half-Heusler LiZnAs (F4̄3m), (110) surface, 12.5 Å thick film by HISS+SOC -> electron affinity 2.7 eV
GeSi₅ (P2/c), (001) surface, film thickness: 12.3 Å, termination: H by HSE06 (remark: doubtful: the cells may differ in a second way, such as a distortion that only some of them made, so their differences needn't come from the stated change) -> electron affinity 3.6 eV
Mg₂CdSe₂Te (Cmc2₁), (100) surface, 6.5 Å thick film by r2SCAN -> electron affinity 3.1 eV
GeI₂ (R3̄m), free-standing 2D crystal, 1 monolayer by r2SCAN+rVV10 -> electron affinity 3.6 eV
La₂SnI₂ (P3̄m1), free-standing 2D crystal, 1 monolayer by r2SCAN+D3(BJ) -> electron affinity 4.1 eV
Ca₂BN₂F (Pnma), (001) surface, 9.9 Å thick film by WC -> electron affinity 1.5 eV
MgLu2TiO6 (P21/c), (010) surface, 5.5 Å film by r2SCAN+rVV10 -> electron affinity 2.4 eV
CaZnAsCl (R3̄m), free-standing 2D crystal, layer count 2 by r2SCAN+D4 -> electron affinity 3.7 eV
Pt3TeS4Se, sheet by rev-vdW-DF2 (remark: doubtful) -> electron affinity 4.0 eV
Cu₂SiSeTe₂ (Cmc2₁), (010) surface, 10.5 Å thick film by PBEsol -> electron affinity 4.6 eV
Sr₅Se₄Te (I4/m), (001) surface, 6.3 Å thick film by HSEsol -> electron affinity 2.0 eV
In5N3P2 (R3m), (11-20) surface, 5.6 Å film by r2SCAN -> electron affinity 4.5 eV
BaH₂TeO₂F₄ (Pmn2₁), (100) surface, 4.1 Å thick film by HSE06 -> electron affinity 1.2 eV
Na₂TlNbO₄ (I4̄2m), (100) surface, 5.9 Å thick film by r2SCAN -> electron affinity 3.1 eV
SrScIn (P4/nmm), (100) surface, 4.9 Å thick film by r2SCAN+SOC -> electron affinity 2.4 eV
ZrTiSe4 (C2/m), sheet, 2 layers by mBEEF -> electron affinity 5.6 eV
MgCd2Se3 (C2/m), (110) surface, 11.2 Å film by HISS+SOC -> electron affinity 3.7 eV
LaFI2 (P63/mmc), sheet, 4 layers by rev-vdW-DF2 -> electron affinity 4.0 eV
Ba₄P₂O (Cmce), (110) surface, 9.7 Å thick film by vdW-DF-C09 -> electron affinity 0.5 eV
SrCaI₄ (P2/m), free-standing 2D crystal, 1 monolayer by vdW-DF3-opt2 -> electron affinity 3.0 eV
InGa2As2Sb (Cm), (010) surface, 6.3 Å film by HSE06 -> electron affinity 4.4 eV
SbSeO (C2), free-standing 2D crystal, layer count 4 by r2SCAN+D3(BJ) -> electron affinity 3.6 eV
Hf₂VSnS₈ (P2/m), free-standing 2D crystal, 1 monolayer by HSE06+D3(BJ) -> electron affinity 5.9 eV
In₆Ga₂TeSe₇ (Cm), free-standing 2D crystal, layer count 2 by LDA (remark: doubtful) -> electron affinity 4.7 eV
HgTlCl (P4/nmm), (100) surface, 10.9 Å film by r2SCAN+SOC -> electron affinity 4.0 eV
IrAsTe (P2₁3), (001) surface, 12.3 Å thick film by r2SCAN -> electron affinity 4.6 eV
ZnSnPSb (Cc), (010) surface, 12.7 Å thick film by r2SCAN -> electron affinity 4.4 eV
AsSeCl (C2/m), free-standing 2D crystal, layer count 2 by HSE12 -> electron affinity 4.6 eV
In₂PSb (C2), (100) surface, 4.4 Å thick film by HSE06 -> electron affinity 3.4 eV
gray As (R3̄m), free-standing 2D crystal, 1 monolayer by LDA -> electron affinity 4.1 eV
Hf₂TiO₆ (P4₂/mnm), (001) surface, 9.4 Å thick film by LDA -> electron affinity 2.6 eV
La3AuS6 (P-1), (110) surface, 14.2 Å film by r2SCAN (remark: doubtful: the cells may differ in a second way, such as a distortion that only some of them made, so their differences needn't come from the stated change) -> electron affinity 4.7 eV